Calculations on hexagonal gadolinium indate (U: 5, valence: 3) with r2SCAN+U, with Gd³⁺ and U = 5 eV yield a band gap with the 4f electrons by r2SCAN+U of 2.47 eV.